Computed values

compound, system, method, remark, result
"bare, unpassivated (100) TiN", "C atom (in C2H6N; bonded to 3 H and N; one of 2 alike) of the adsorbed product of the step Zr(NMe2)4 → Zr(NMe2)3* + NMe2*, θ = 0.86 nm⁻²", PBEsol ΔSCF on r2SCAN+rVV10 geometries, "its lab check passed, but had no case like this; the program warned about the relaxation's electronic state; the product may have lower forms; the hole is probably overscreened in this small cell", "C 1s BE (vs. EF, one-point calibration to experiment) 285.99 eV"
clean (111) surface of copper, "C atom (bonded to 3 H and C; 3.5 Å above the adsorbate-free surface's top heavy atom; one of 3 alike) of intact adsorbed Si(OEt)4, θ = 0.67 nm⁻²", PBEsol ΔSCF on r2SCAN+rVV10 geometries, "its lab check passed, but had no case like this", "C 1s BE (vs. EF, one-point calibration to experiment) 285.03 eV"
bare Al(111), "C atom (in C2H6Al; bonded to 3 H and Al; one of 2 alike) of the adsorbed product of the step AlMe3 → AlMe2* + Me*, coverage 0.91 per nm²", RPBE ΔSCF on r2SCAN+rVV10 geometries, "its lab check passed, but had no case like this; the product may have lower forms", "C 1s BE (vs. EF, one-point calibration to experiment) 283.38 eV"
"OH/H-terminated Si(100)-(2×1) (one of each per dimer, all OH on the same side of the dimer row)", "C atom (in a molecule with no bond to the surface; bonded to H, 2 C and Hf; one of 5 alike) of intact adsorbed HfCp(NMe2)3, θ = 0.85 nm⁻²", HSE06 ΔSCF on r2SCAN+rVV10 geometries, "its lab check passed, but had no case like this; the surface is metastable, as it has a lower form", binding energy Eb of the carbon 1s level with respect to the vacuum level of the surface without adsorbates (calibrated to one measured line) 289.81 eV
hydroxylated (111)-oriented slab of bixbyite Y2O3 with 3.1 bridged OH groups per nm², "C atom (in C2H5O; bonded to 2 H, O and C) of reacted EtOH (split into C2H5O (on Y) and H (on O)), θ = 0.52 nm⁻²", r2SCAN ΔSCF on r2SCAN+rVV10 geometries, "its lab check passed, but had no case like this; other products may be lower", binding energy Eb of the carbon 1s level with respect to the vacuum level of the surface without adsorbates (calibrated to one measured line) 290.21 eV
bare monoclinic ZrO2(-111), "C atom (bonded to 3 H and C) of intact adsorbed BuSH, coverage 0.75 per nm²", PBEsol ΔSCF on r2SCAN+rVV10 geometries, "its lab check passed, but had no case like this; at best metastable, as a reacted form is lower", binding energy Eb of the carbon 1s level with respect to the vacuum level of the surface without adsorbates (calibrated to one measured line) 289.70 eV
"bare, unpassivated (10-10) AlN", "C atom (in C6H18N3Ti; bonded to 3 H and N; C-N 1.46 Å) of the adsorbed product of the step Ti(NMe2)4 → Ti(NMe2)3* + NMe2*, θ = 1.08 nm⁻²", HSE06 ΔSCF on r2SCAN+rVV10 geometries, "its lab check passed, but had no case like this; the product may have lower forms", binding energy Eb of the carbon 1s level with respect to the vacuum level of the surface without adsorbates (calibrated to one measured line) 290.25 eV
clean (111) surface of rhodium, "C atom (in C2H6Si; bonded to 3 H and Si; one of 2 alike) of the adsorbed product of the step SiMe3* → SiMe2* + Me* (earlier: SiMe3(NMe2) dissociates at its bond to NMe2), θ = 1.01 nm⁻²", r2SCAN ΔSCF on r2SCAN+rVV10 geometries, "its lab check passed, but had no case like this; the product may have lower forms", "C 1s BE (vs. EF, one-point calibration to experiment) 283.58 eV"
"HfO2(001) (monoclinic, aminated, 3.8 bridging NH2 + 3.8 bridging OH per nm²)", "C atom (bonded to H, N and C; one of 2 alike) of intact adsorbed pyridine, θ = 0.95 nm⁻²", PBEsol ΔSCF on r2SCAN+rVV10 geometries, "its lab check passed, but had no case like this; the surface is metastable, as it has a lower form; less sure, as electrons probably drifted into a level that the hole pulls down", binding energy Eb of the carbon 1s level with respect to the vacuum level of the surface without adsorbates (calibrated to one measured line) 290.56 eV
clean (0001) surface of cobalt, "C atom (bonded to 3 H and C; one of 2 alike) of intact adsorbed acetone, θ = 1.19 nm⁻²", RPBE ΔSCF on r2SCAN+rVV10 geometries, -, "C 1s BE (vs. EF, one-point calibration to experiment) 284.51 eV"
"bare, unpassivated (110) RuAl", "C atom (bonded to H, 2 C and Ru; C-C 1.42 to 1.43 Å, C-Ru 2.30 Å; one of 5 alike) of intact adsorbed RuCp2, θ = 1.00 nm⁻²", r2SCAN ΔSCF on r2SCAN+rVV10 geometries, "its lab check passed, but had no case like this; partly dissociated, with a bond stretched by over 18%; at best metastable, as a reacted form is lower", "C 1s BE (vs. EF, one-point calibration to experiment) 284.64 eV"
clean (101) face of TiO2 in the anatase structure, "C atom (bonded to 2 H and 2 C) of intact adsorbed EtCOOH, θ = 0.86 nm⁻²", r2SCAN ΔSCF on r2SCAN+rVV10 geometries, -, binding energy Eb of the carbon 1s level with respect to the vacuum level of the surface without adsorbates (calibrated to one measured line) 291.12 eV
α-cristobalite SiO2(101) with 4.9 single silanols per nm², "C atom (in C12H21O5Ti; bonded to 3 C and Ti; C-C 1.46 to 1.53 Å, C-Ti 2.18 Å) of the adsorbed product of the step O-Ti(C5Me5)(OMe)2* + O3 → O-Ti(OMe)2(C5Me5O3)* (earlier: Ti(C5Me5)(OMe)3 binds at O-H and loses OMe as MeOH), coverage 0.61 per nm²", PBEsol ΔSCF on r2SCAN+rVV10 geometries, "its lab check passed, but had no case like this; the product may have lower forms", binding energy Eb of the carbon 1s level with respect to the vacuum level of the surface without adsorbates (calibrated to one measured line) 289.61 eV
hydroxylated β-Ga2O3(010) surface with 5.8 terminal and 5.8 bridging OH groups per nm², "C atom (in CH3Ga; bonded to 3 H and Ga) of the adsorbed product of the step O-H* + O-GaMe2* → (O)2GaMe* + CH4 (earlier: GaMe3 binds at O-H and loses Me as CH4), θ = 0.73 nm⁻²", r2SCAN ΔSCF on r2SCAN+rVV10 geometries, "its lab check passed, but had no case like this; the product may have lower forms", binding energy Eb of the carbon 1s level with respect to the vacuum level of the surface without adsorbates (calibrated to one measured line) 288.51 eV
"bare Ge(100), with buckled dimers (p(2×2))", "C atom (in C5H5Mg; bonded to H, 2 C and Mg; one of 5 alike) of the adsorbed product of the step MgCp2 → Mg(C5H5)* + C5H5*, coverage 0.78 per nm²", r2SCAN ΔSCF on r2SCAN+rVV10 geometries, "its lab check passed, but had no case like this; the product may have lower forms", binding energy Eb of the carbon 1s level with respect to the vacuum level of the surface without adsorbates (calibrated to one measured line) 289.00 eV
Mo(110)-(2×1) with 0.5 ML of O in threefold hollow sites, "C atom (bonded to 3 H and C; C-C 1.51 Å) of intact adsorbed Hf(NEtMe)4, θ = 0.55 nm⁻²", PBEsol ΔSCF on r2SCAN+rVV10 geometries, "its lab check passed, but had no case like this; at best metastable, as a reacted form is lower", "C 1s BE (vs. EF, one-point calibration to experiment) 284.15 eV"
a-InGaZnO4 with OH coverage of 6.9 nm⁻², "C atom (in a molecule with no bond to the surface; bonded to H, N and 2 C; one of 2 alike) of intact adsorbed SiH3(NiPr2), θ = 0.86 nm⁻²", r2SCAN ΔSCF on r2SCAN+rVV10 geometries, "its lab check passed, but had no case like this; one small patch, and a learned potential made the glass; the surface is metastable, as it has a lower form", binding energy Eb of the carbon 1s level with respect to the vacuum level of the surface without adsorbates (calibrated to one measured line) 290.64 eV
bare β-Si3N4(0001), "C atom (in C5MoO5; bonded to O and Mo; one of 3 alike) of reacted Mo(CO)6 (split into C5MoO5 (on N and Si) and CO (on N and Si)), coverage 0.67 per nm²", HSE06 ΔSCF on r2SCAN+rVV10 geometries, "its lab check passed, but had no case like this; the surface is metastable, as it has a lower form; other products may be lower", binding energy Eb of the carbon 1s level with respect to the vacuum level of the surface without adsorbates (calibrated to one measured line) 292.45 eV
"bare Si0.5Ge0.5(100), with buckled dimers (p(2×2))", "C atom (bonded to H and 2 C, and to Si of the surface) of intact adsorbed RuCp2, coverage 0.82 per nm²", r2SCAN ΔSCF on r2SCAN+rVV10 geometries, "its lab check passed, but had no case like this; one random arrangement of the alloy; partly dissociated, with a bond stretched by over 18%", binding energy Eb of the carbon 1s level with respect to the vacuum level of the surface without adsorbates (calibrated to one measured line) 289.25 eV
"α-Al2O3 (0001) (hydroxylated, bridging OH: 15.3 nm⁻²)", "C atom (in a molecule with no bond to the surface; bonded to H and 2 C; one of 5 alike) of intact adsorbed SiPh(OMe)3, θ = 0.73 nm⁻²", HSE06 ΔSCF on r2SCAN+rVV10 geometries, "its lab check passed, but had no case like this", binding energy Eb of the carbon 1s level with respect to the vacuum level of the surface without adsorbates (calibrated to one measured line) 289.79 eV
bare 4H-SiC(11-20), "C atom (bonded to 3 H and C) of intact adsorbed EtOH, θ = 0.93 nm⁻²", HSE06 ΔSCF on r2SCAN+rVV10 geometries, "at best metastable, as a reacted form is lower", binding energy Eb of the carbon 1s level with respect to the vacuum level of the surface without adsorbates (calibrated to one measured line) 290.94 eV; C 1s binding energy shift relative to the substrate peak 3.04 eV
hydroxylated hexagonal La2O3(0001) (10.0 OH/nm²), "C atom (in C6H16N2Zr; bonded to 3 H and N; one of 2 alike) of the adsorbed product of the step O-H* + O-Zr(NEtMe)3* → (O)2Zr(NEtMe)2* + HNEtMe (earlier: Zr(NEtMe)4 binds at O-H and loses NEtMe as HNEtMe), θ = 0.83 nm⁻²", PBEsol ΔSCF on r2SCAN+rVV10 geometries, "its lab check passed, but had no case like this; one of several forms of this termination; the surface is metastable, as it has a lower form; the product may have lower forms; a little less sure, as it converged slowly", binding energy Eb of the carbon 1s level with respect to the vacuum level of the surface without adsorbates (calibrated to one measured line) 288.97 eV
clean (0001) surface of titanium, "C atom (in C6H12NSi2; bonded to 3 H and Si; C-Si 1.86 Å) of reacted SiMe3(NHSiMe3) (split into C6H12NSi2 (on Ti) and 7 × H (on Ti)), θ = 0.84 nm⁻²", RPBE ΔSCF on r2SCAN+rVV10 geometries, "its lab check passed, but had no case like this; other products may be lower; the hole is probably overscreened in this small cell; a charge-transfer final state, so the main line may lie higher", "C 1s BE (vs. EF, one-point calibration to experiment) 284.77 eV"
"TaN(100) (cubic, clean, distorted)", "C atom (bonded to H, 2 C and Mg, and to Ta of the surface; C-C 1.57 to 1.63 Å, C-Mg 2.20 Å, C-surface Ta 2.38 Å; one of 2 alike) of intact adsorbed MgCp2, θ = 0.65 nm⁻²", PBEsol ΔSCF on r2SCAN+rVV10 geometries, "its lab check passed, but had no case like this; the thin slab distorts; the surface is metastable, as it has a lower form; partly dissociated, with a bond stretched by over 18%; the slab is probably too thin, so it may be 0.4 eV off", "C 1s BE (vs. EF, one-point calibration to experiment) 284.32 eV"
clean (110) face of SnO2 in the rutile structure, "C atom (in C5HF6O2; bonded to H and 2 C) of reacted hexafluoroacetylacetone (enol) (split into C5HF6O2 (on Sn) and H (on O)), θ = 0.78 nm⁻²", HSE06 ΔSCF on r2SCAN+rVV10 geometries, "its lab check passed, but had no case like this; other products may be lower", binding energy Eb of the carbon 1s level with respect to the vacuum level of the surface without adsorbates (calibrated to one measured line) 290.85 eV
"H-covered Ru(0001) (θ = 1 ML, fcc sites)", "C atom (in a molecule with no bond to the surface; bonded to H, O and 2 C) of intact adsorbed AlMe2(OiPr), θ = 0.99 nm⁻²", PBEsol ΔSCF on r2SCAN+rVV10 geometries, "its lab check passed, but had no case like this; at best metastable, as a reacted form is lower", "C 1s BE (vs. EF, one-point calibration to experiment) 285.29 eV"
"hydroxylated wurtzite ZnO(10-10), with 3.0 terminal OH, 3.0 bridging OH and 3.0 H2O per nm²", "C atom (in C8H24N4Ta; bonded to 3 H and N; one of 8 alike) of the adsorbed product of the step O-H* + Ta(NMe2)5 → O-Ta(NMe2)4* + HNMe2, coverage 0.75 per nm²", r2SCAN ΔSCF on r2SCAN+rVV10 geometries, "its lab check passed, but had no case like this; the product may have lower forms", binding energy Eb of the carbon 1s level with respect to the vacuum level of the surface without adsorbates (calibrated to one measured line) 289.81 eV
"Ir(111), with a quarter layer of O in fcc hollows (2×2)", "C atom (in C3CoNO4; bonded to O and Co, and to Ir of the surface) of reacted Co(CO)3(NO) (split into C2CoNO3 (on Ir) and CO (on Ir and O)), coverage 0.98 per nm²", r2SCAN ΔSCF on r2SCAN+rVV10 geometries, "its lab check passed, but had no case like this; other products may be lower", "C 1s BE (vs. EF, one-point calibration to experiment) 285.62 eV"
clean (110) surface of tantalum, "C atom (in C4F2; bonded to F and C, and to 3 Ta of the surface) of reacted hexafluorobutadiene (split into 4 × F (on Ta) and C4F2 (on Ta)), θ = 0.81 nm⁻²", r2SCAN ΔSCF on r2SCAN+rVV10 geometries, "its lab check passed, but had no case like this; other products may be lower", "C 1s BE (vs. EF, one-point calibration to experiment) 285.15 eV"
"bare, unpassivated (10-10) GaN", "C atom (bonded to 3 H and C; one of 2 alike) of intact adsorbed iPrOH, θ = 1.01 nm⁻²", PBEsol ΔSCF on r2SCAN+rVV10 geometries, "its lab check passed, but had no case like this; at best metastable, as a reacted form is lower", binding energy Eb of the carbon 1s level with respect to the vacuum level of the surface without adsorbates (calibrated to one measured line) 289.96 eV